Task: estimate the r2SCAN+SOC result for n-type conduction in BaSrAg2P2 in P-3m1 (remark: The undoped crystal's own electrons and holes change the coefficient by 10 μV/K or more up to 10¹⁹ per cm³ at 600 K and up to 10²⁰ at 900 K, and the second set's often at heavier doping and lower temperature too. Those values, of which some even have their sign reversed, hang on the gap, and on giving electrons and holes the same relaxation time. r2SCAN usually makes a gap too narrow. HSE06 gives these bands a gap of 0.72 eV).
Answer: thermoelectric power (TEP) at 900 K with doping of 1e+18 per cubic centimetre 122 μV K⁻¹, thermoelectric power (TEP) at 900 K with doping of 1e+19 per cubic centimetre 18 μV K⁻¹, thermoelectric power (TEP) at 900 K with doping of 1e+20 per cubic centimetre -297 μV K⁻¹ and thermoelectric power (TEP) at 900 K with doping of 1e+21 per cubic centimetre -142 μV K⁻¹

Task: estimate the r2SCAN+SOC result for mobile holes (h⁺) in 8H-zinc sulfide in P63mc.
Answer: thermoelectric power (TEP) at 900 K with doping of 1e+20 per cubic centimetre 334 μV K⁻¹

Task: estimate the HSE06+SOC result for n-type conduction in CaSn4Te5 in Immm.
Answer: thermoelectric power (TEP) at 900 K with doping of 1e+18 per cubic centimetre -38 μV K⁻¹, thermoelectric power (TEP) at 900 K with doping of 1e+19 per cubic centimetre -344 μV K⁻¹, thermoelectric power (TEP) at 900 K with doping of 1e+20 per cubic centimetre -223 μV K⁻¹ and thermoelectric power (TEP) at 900 K with doping of 1e+21 per cubic centimetre -120 μV K⁻¹

Q: What does HSE06+SOC give for mobile holes (h⁺) in Cd2OTe in I-42d?
A: The thermoelectric power (TEP) at 900 K with doping of 1e+18 per cubic centimetre is -175 μV K⁻¹, the thermoelectric power (TEP) at 900 K with doping of 1e+19 per cubic centimetre is -16 μV K⁻¹, the thermoelectric power (TEP) at 900 K with doping of 1e+20 per cubic centimetre is 350 μV K⁻¹ and the thermoelectric power (TEP) at 900 K with doping of 1e+21 per cubic centimetre is 175 μV K⁻¹.

Task: estimate the HSE06+SOC result for mobile holes (h⁺) in MgGeP2 (magnesium germanium phosphide) in P-4m2.
Answer: thermoelectric power (TEP) at 900 K with doping of 1e+18 per cubic centimetre 567 μV K⁻¹, thermoelectric power (TEP) at 900 K with doping of 1e+19 per cubic centimetre 570 μV K⁻¹, thermoelectric power (TEP) at 900 K with doping of 1e+20 per cubic centimetre 375 μV K⁻¹ and thermoelectric power (TEP) at 900 K with doping of 1e+21 per cubic centimetre 184 μV K⁻¹

Task: estimate the HSE06+SOC result for mobile holes (h⁺) in NaCuSe in P4/nmm.
Answer: thermoelectric power (TEP) at 900 K with doping of 1e+18 per cubic centimetre 715 μV K⁻¹, thermoelectric power (TEP) at 900 K with doping of 1e+19 per cubic centimetre 523 μV K⁻¹, thermoelectric power (TEP) at 900 K with doping of 1e+20 per cubic centimetre 330 μV K⁻¹ and thermoelectric power (TEP) at 900 K with doping of 1e+21 per cubic centimetre 156 μV K⁻¹

Q: What does HSE06+SOC give for n-type conduction in Cs2S2 (dicesium disulfide) in Immm?
A: The thermoelectric power (TEP) at 900 K with doping of 1e+18 per cubic centimetre is -642 μV K⁻¹, the thermoelectric power (TEP) at 900 K with doping of 1e+19 per cubic centimetre is -444 μV K⁻¹, the thermoelectric power (TEP) at 900 K with doping of 1e+20 per cubic centimetre is -251 μV K⁻¹ and the thermoelectric power (TEP) at 900 K with doping of 1e+21 per cubic centimetre is -92 μV K⁻¹.

Q: What does HSE06+SOC give for holes in NaPd3Si2 in Imm2?
A: The thermoelectric power (TEP) at 900 K with doping of 1e+18 per cubic centimetre is -16 μV K⁻¹, the thermoelectric power (TEP) at 900 K with doping of 1e+19 per cubic centimetre is -16 μV K⁻¹, the thermoelectric power (TEP) at 900 K with doping of 1e+20 per cubic centimetre is -16 μV K⁻¹ and the thermoelectric power (TEP) at 900 K with doping of 1e+21 per cubic centimetre is -15 μV K⁻¹.